Computed values

According to HSE06-D3//r²SCAN+rVV10, SiH3(NMe2) adsorbed on α-cristobalite SiO2(101) with 4.9 Si-CH3 per nm² (coverage 0.61 per nm², intact) (remark: not checked against measurements) has an adsorption energy (negative if bound) of -0.39 eV.